Computed values

Q: What does DFT-PBE give for a (112̄0)-oriented surface of Co₂PtNi₂ [R3m] (5.1 Å thick)?
A: The work function is 4.2 eV.

Q: What does DFT (LDA) give for the (11-20) surface of LaYO3 [P3m1] (3.8 Å film)?
A: The calculated electronic band gap is 2.8 eV.

Q: What does DFT (LDA) give for C-site As (site 3 of 5) in Si₆C₅Ge [Cm] (on 1 of 15 sublattice sites)?
A: The near-Fermi-level density of states (DOS, window half-width ≈ 0.4 eV) is 0.155 states/eV per atom.

Q: What does DFT-PBEsol give for In6Ga6P9SbAs2 [Pm] (remark: doubtful: the gap is so narrow that the bands may be inverted)?
A: The directionally averaged hole effective mass (harmonic mean) is 0.093 m0.

Task: estimate the DFT-PBEsol result for a (110)-oriented surface of CoNiGeSi [Pmm2] (6.7 Å thick) (remark: doubtful: the cell's symmetry or starting geometry may have kept it from a lower structure).
Answer: near-Fermi-level density of states (DOS, window half-width ≈ 0.2 eV) 0.714 states/eV per atom

Task: estimate the DFT-r2SCAN result for a (010)-oriented surface of wolframite InTaO₄ [P2/c] (17.4 Å thick) (remark: doubtful: it includes the strain energy of another functional's geometry).
Answer: E_surf 1.0 J/m2

Task: estimate the DFT-PBE result for Ge-site In (site 1 of 2) in HfGe₂SiO₈ [Pmmm] (on 1 of 6 sublattice sites) (remark: doubtful: the moment doesn't fit the electron count, so bands are partly filled on this k-mesh).
Answer: M_tot per cell 0.888 μB and max. atomic spin moment m_s 0.189 μB

Task: estimate the DFT (LDA) result for a (100)-oriented surface of BCT-ZnO (8.3 Å thick).
Answer: average distance from each atom to its closest neighbor 1.868 Å, z_max − z_min of the slab's atomic positions 6.029 Å and minimum distance between any two atoms 1.827 Å